Computed values

HSE06 predicts that F on O's site next to In on Sn's site in rutile SnO2 (space group P42/mnm) (charge +1, spin 1/2, about Cs symmetry) has a net spin on all the F atoms of 0.00 electrons, a net spin on all the In atoms of -0.01 electrons, a net spin on all the O atoms of 1.02 electrons and a net spin on all the Sn atoms of -0.02 electrons.
LDA predicts that Y-substituted AlN in the zinc blende structure, with an Y cation site fraction of 16.7% (cell and ions relaxed to zero stress, single Al<sub>40</sub>Y<sub>8</sub>N<sub>48</sub> SQS cell) (remark: not checked against measurements) has an energy relative to the wurtzite phase of 128.7 meV per formula unit.
HSE06 ΔSCF on r2SCAN geometries predicts that the (Lu<sub>Hf</sub>–S<sub>O</sub>) defect complex in monoclinic HfO<sub>2</sub> (charge -1, on the O site with 3 Hf at 2.04 to 2.14 Å, atom: Lu with 6 O at 2.14 to 2.33 Å and 1 S at 2.63 Å, part of the defect) (remark: such values missed their lab check, which had only other elements) has a core-level Lu 4d binding-energy shift (relative to Lu on Hf's site at charge -1) of 0.14 eV.
r2SCAN gives the recoil ejection of MoF2 from the surface of initially bare Mo(110), then modified (added F: 4.8 per nm²) (kick along the outward normal to the group MoF2 as a whole with ligands that it shared with its neighbours, which has 10 Mo-Mo and 4 F-Mo bonds to the surface and whose Mo lies 1.37 Å below the highest atom, 0.84 nm² cell at 0 K) (remark: this method missed its lab check on differences between elements' cohesive energies) a frozen-atom removal energy (to take neutral MoF2 far away with every atom frozen) of 10.75 eV.
PBEsol predicts that the point defect Mg<sub>i</sub> in AlSb (q = +2) has an on-site force constant of Mg (in any direction) of 3.7 eV/Å².
ωB97X-D3(BJ) gives the product complex of the gas-phase protolysis Cu(P(CH3)3)(acac) + HI → Cu(P(CH3)3)I + Hacac (singlet; Hacac: acetylacetone (enol), acac: acetylacetonate) a Cu-O distance (bond that the reaction breaks) of 2.90 Å, a Cu-O Mayer bond order (bond that the reaction breaks) of 0.02, a H-I distance (bond that the reaction breaks) of 4.28 Å, a H-I Mayer bond order (bond that the reaction breaks) of 0.00, a Cu-I distance (bond that the reaction forms) of 2.41 Å and a Cu-I Mayer bond order (bond that the reaction forms) of 0.94.
PBEsol on r2SCAN geometries predicts that Fe migration by the vacancy mechanism in ZrSi2 (space group Cmcm) (on Zr's site, paired with a vacancy of Zr, axes c < a < b) (remark: the same calculation in r2SCAN missed its lab check; may not be converged with the cell's size) has an activation energy of diffusion at a fixed vacancy concentration of 2.97 eV.
rev-vdW-DF2 gives the elementary step Si<sub>2</sub>H<sub>6</sub>(ads) → SiH<sub>3</sub>SiH<sub>2</sub>(ads) + H(ads) on CsCl-structured RuSi(110) terminated by both Ru and Si, at a trimethylenemethane precoverage of 2.1 nm⁻² (0.97 nm² cell, tmm: trimethylenemethane) (remark: this method missed its lab check on clean surfaces' barriers) an energy of the transition state relative to the gas-phase reactant of -2.14 eV and an energy of the transition state less that on the clean surface, both relative to the gas of 0.18 eV.
RPBE on r2SCAN geometries predicts that the point defect Be<sub>Al</sub> in Ti<sub>2</sub>AlC (space group P6<sub>3</sub>/mmc, no. 194) (remark: not checked against measurements) has a solution energy (against bulk Be and bulk Al) of 1.54 eV.
HSE06 ΔSCF on r2SCAN geometries gives a Ga atom (with a share of the trapped electrons; neighbours O at 1.85, 1.86 and 1.90 Å; nearest metal In at 2.60 Å; 3.16 Å from the defect) at interstitial H (charge -1; as a hydroxyl; nearest metals Ga at 2.6 Å, In at 2.7 Å, Ga at 2.8 Å, Ga at 2.9 Å and Ga at 3.2 Å) in amorphous indium-gallium oxide (1:5 In:Ga) (remark: not checked against measurements; a learned potential made the glass; metals trap two of the electrons, and in HSE06 such forms are almost never as stable as charge +1; includes a lasting rearrangement of the glass; without the cell's charged background, about 0.2 eV higher per unit of positive charge) a core-level Ga 2p binding-energy shift (relative to its element's mean in the defect-free film) of -0.90 eV.
r2SCAN predicts that polar orthorhombic (Pca21) ZrO2 with Y on 12.5% of the cation sites, Si on 6.25% of the cation sites and compensating vacancies on 3.12% of the O sites (stress-free, one quasi-random Zr26Y4Si2O62 cell, single domain, axis 1 the long one and 3 along the polarization as counted from fluorite) (remark: not checked against measurements) has a piezoelectric constant e33 of -0.79 C/m², a piezoelectric constant e31 of -0.53 C/m², a piezoelectric constant e32 of -0.98 C/m², a piezoelectric constant e15 of 0.09 C/m² and a piezoelectric constant e24 of 0.80 C/m².
DD-PBE0 on HSE06 geometries predicts that the (B<sub>Mg</sub>–N<sub>O</sub>) defect complex in MgO (charge +1, spin 1/2, about Cs symmetry, nucleus: O with 5 Mg at 1.99 to 2.06 Å, 2.9 Å from the atom with the most spin, mean of 2 alike) (remark: this charge is never the stable one) has an isotropic ¹⁷O hyperfine coupling a of -2.66 MHz, an axial ¹⁷O hyperfine coupling b (A∥ = a + 2b) of -2.93 MHz, a quadrupole coupling eQVzz/h of ¹⁷O of 1.08 MHz and a net spin on the atom (in its Voronoi cell) of 0.014 electrons.
LDA gives In-substituted wurtzite GaN (8.33% cation-site substitution) ((0001) film biaxially strained by -1%, one Ga<sub>44</sub>In<sub>4</sub>N<sub>48</sub> SQS, P reversal in 48 f.u., lowest path found, path unconstrained) (remark: not checked against measurements) a switching barrier of 125.6 meV per formula unit.
a mean-field microkinetic model on RPBE//rev-vdW-DF2 (worse than guessing on published processes) gives thermal ALD of Ti<sub>5</sub>Si<sub>3</sub> on Si/Ti-terminated Ti<sub>5</sub>Si<sub>3</sub>(0001) from Ti(N(CH<sub>3</sub>)<sub>2</sub>)4, then SiH<sub>3</sub>N(CH<sub>3</sub>)<sub>2</sub> (doses: 10 Pa for 2 s then 100 Pa for 10 s, with 5 s purges) (remark: this model missed its lab check; the model has no sink for the precursor's carbon, so any that stays limits growth; no growth of Ti5Si3, with solid TiH2 favoured; that may be false, as this functional puts deposition too far uphill) a net Si growth per cycle (100 °C) of 0.00 atoms/nm² and a net Ti growth per cycle (100 °C) of 0.00 atoms/nm².
B3LYP-D4/C-PCM predicts that the aqueous oxidation of the Si-Ge bond of SiH2(OH)-GeH3 (a cluster model of SiGe) by peracetic acid with HF (3 further explicit waters, etchant at 1 mol/L, its parts already together, multistep oxidation) (remark: this method missed its lab check; ωB97M-V's barriers for Ge and SiGe are far above those from measured etch rates) has a Gibbs energy rise at 25 °C (between the two points that set ωB97M-V's barrier) of 86.7 kJ/mol.
r2SCAN gives a Zn atom (with a share of the trapped electrons; neighbours O at 1.85 and 2.33 Å; nearest metal Ga at 2.40 Å; 2.17 Å from the defect) at an O vacancy holding one H (charge -1; as H on metal; the missing O was bonded to 2 Ga and 1 Zn; nearest metals Ga at 1.7 Å, Ga at 2.0 Å, Zn at 2.2 Å, Ga at 3.6 Å and Ga at 3.6 Å) in amorphous gallium-zinc oxide (1:1 Ga:Zn) (remark: such values missed their lab check; a learned potential made the glass; metals trap two of the electrons) a quadrupole coupling C_Q of ⁶⁷Zn of -54.0 MHz and a field-gradient asymmetry η of 0.42.
rev-vdW-DF2 gives the transition state for diffusion of N into the ferromagnetic Ni(111) surface (2.1 × 10¹⁴ N atoms/cm², between the preferred adsorption site and the preferred site up to 2.15 Å below the surface) a vibrational frequency of N in the fixed host (lower of two modes across the path) of 456 cm⁻¹ and a vibrational frequency of N in the fixed host (higher of two modes across the path) of 748 cm⁻¹.
ωB97M-V//ωB97X-D3(BJ) gives gaseous Co(EtCp)I a ground-state spin multiplicity of 4.
r2SCAN ΔSCF predicts that an O atom (neighbours Zn at 1.96 Å (which has 4 O), In at 2.06 Å (5 O), In at 2.09 Å (6 O); 2.58 Å from the defect) at an O vacancy with two H 4.3 Å away (charge 0; as two H on metals; the missing O was bonded to 4 In; the metals nearest to the vacant site are In at 2.2 Å, In at 2.7 Å, In at 2.7 Å, In at 2.9 Å and Zn at 3.0 Å) in amorphous In-Zn oxide (In:Zn = 1:2) (remark: not checked against measurements; a learned potential made the glass; includes a lasting rearrangement of the glass) has a core-level O 1s binding-energy shift (relative to its element's mean in the defect-free film) of -0.17 eV.
HSE06 predicts that an O vacancy with added H near the interface of amorphous Al<sub>2</sub>O<sub>3</sub> on ZnO(11-20) (0.5 Å from interface 1 on the ZnO side) (remark: one site in one model; the passivant doesn't stay bonded at the defect; its depth differs with its charge; this method missed its lab check) has a transition level above valence band of ZnO (+3/+1) of 1.98 eV.
PBEsol gives the [-12-10]-oriented step edge on the (10-10) face of Co (space group P6<sub>3</sub>/mmc, no. 194) (9-fold coordinated Co atom (cutoff 2.92 Å) on the unreconstructed (30-31) vicinal surface, monolayer-high steps, 11.9 Å wide terraces with closely spaced top two planes, PBEsol minimum-energy edge termination with 8-fold coordinated Co as its least coordinated atom) an outward displacement from the bulk site (normal to the vicinal surface) of 0.01 Å, a mean change in its bond lengths from the bulk of -0.3 %, a centre of its occupied d states (relative to the Fermi level) of -2.06 eV and an atomic magnetic moment of 1.73 μB.
r2SCAN ΔSCF on r2SCAN+rVV10 geometries predicts that a B atom (bonded to 3 H, and to O of the surface) of intact adsorbed BH3 on α-cristobalite SiO<sub>2</sub>(101) with OSiMe3 and OH coverages of 2.4 and 2.4 nm⁻² (at a coverage of 0.61/nm²) (remark: not checked against measurements; one of several forms of this termination; at best metastable, as a reacted form is lower) has a core-level B 1s binding-energy shift (relative to B bonded to 3 H in gaseous BH3) of -3.83 eV, an initial-state part of the B 1s shift (relative to B bonded to 3 H in gaseous BH3) of -1.61 eV and a final-state (screening) part of the B 1s shift (relative to B bonded to 3 H in gaseous BH3) of -2.22 eV.
r2SCAN predicts that the bcc W Σ17(530)/[001] symmetric tilt GB with N solute atoms (interstitial dopant, areal concentration 1.14×10¹⁸ m⁻²) has a shortest N-W distance of 2.03 Å, a Bader charge of the N solute of -1.62 e and an expansion normal to the boundary, relative to the clean one of 0.04 Å.
HISS gives interstitial H near the interface of amorphous ZrO2 on amorphous Al2O3 (1.6 Å into the amorphous ZrO2 from interface 2, bonded to 1 O at charge +1, bonded to 2 Zr at charge -1) (remark: one site in one model; the H stays a proton, with its electrons on the stack's own atoms; its depth differs with its charge; the same calculation in HSE06 missed its lab check) an effective correlation energy U (charge 0) of -2.69 eV.
r2SCAN+rVV10 on rescaled r2SCAN geometries gives Cl trapped at a vacancy of Mo in Mo3Si (space group Pm-3n) (Cl next to 6 Mo and 3 Si, including the vacancy's formation, Cl taken from HCl with release of H2, removed Mo referred to the pure element) (remark: not checked against measurements) a solution energy (without zero-point energy) of 4.86 eV and a solution energy (with zero-point energy from r2SCAN) of 4.86 eV.
vdW-DF2 gives SiHCl<sub>3</sub>(ads) on clean Al(111) (coverage 0.91 per nm², reacted: split into SiHCl2 (on Al) and Cl (on Al), 1 Si-Cl bond opened) (remark: the same calculation in r2SCAN+rVV10 missed its lab check; other products may be lower) a reactive adsorption energy from the gas (negative if exothermic) of -1.07 eV.
rev-vdW-DF2 predicts that solid Cr(C20H30Si) (C20H30Si has SMILES Cc1c(C)c(C)[c-]([Si](C)(C)[c-]2c(C)c(C)c(C)c2C)c1C) (molecular solid crystallizing in P-1, primitive cell containing 4 formula units) has a mean Cr-C bond length of 2.159 Å, a shortest intermolecular C-H contact of 2.63 Å, a shortest intermolecular H-H contact of 2.17 Å and a shortest intermolecular Si-H contact of 3.22 Å.
HSE06 predicts that the point defect Pt<sub>Si</sub> in 4H-SiC (4H polytype, charge -2, spin 1, on the hexagonal site of Si, about C3v symmetry, nucleus: Si with 4 C at 1.80 to 1.90 Å, 3.1 Å from the atom with the most spin, mean of 3 alike) (remark: the ground state is unsure) has a net spin on the atom (in its Voronoi cell) of 0.013 electrons, a net s spin on the atom (in its PAW sphere) of 0.003 electrons, a net p spin on the atom (in its PAW sphere) of 0.004 electrons and a net d spin on the atom (in its PAW sphere) of 0.002 electrons.
DD-PBE0 on HSE06 geometries predicts that the (Sc<sub>Hf</sub>–Sc<sub>Hf</sub>) defect complex in HfZrO<sub>4</sub> (space group Pc, no. 7) (polar orthorhombic phase, Hf and Zr in alternate (001) planes, charge -1, spin 1/2, about C1 symmetry, nucleus: O with 1 Hf at 2.02 Å, 1 Zr at 2.12 Å and 1 Sc at 2.16 Å, 2.68 Å from the atom with the most spin) (remark: this charge is never the stable one) has an isotropic ¹⁷O hyperfine coupling a of -6.15 MHz, an axial ¹⁷O hyperfine coupling b (A∥ = a + 2b) of -7.62 MHz and a net spin on the atom (in its Voronoi cell) of 0.043 electrons.
HSE06 predicts that Sr on Sc's site in cubic Sc2O3 (space group Ia-3) (on the 8a site with 6 O neighbours at a mean 2.12 Å) (remark: the host's gap may be too narrow; not checked against measurements) has a transition level above valence band (+1/-1) of 0.95 eV and a transition level below conduction band (+1/-1) of 4.76 eV.
DD-r2SCAN predicts that the point defect Ta<sub>Al</sub> in α-Al<sub>2</sub>O<sub>3</sub> (space group R-3c, no. 167) (μ<sub>tot</sub>(q = +2) = 0 μB, μ<sub>tot</sub>(q = +1) = 1 μB) (remark: such values missed their lab check) has an emission width at 0 K (hole capture at charge +1) of 0.76 eV.
DD-PBE0 on HSE06 geometries predicts that the (Bi<sub>Si</sub>–V<sub>Si</sub>) defect complex in Si (charge 0, spin 1/2, about Cs symmetry, nucleus: Si with 4 Si at 2.36 Å, 6.66 Å from the atom with the most spin) (remark: the ground state is unsure; may be spin-contaminated) has a net spin on the atom (in its Voronoi cell) of -0.026 electrons.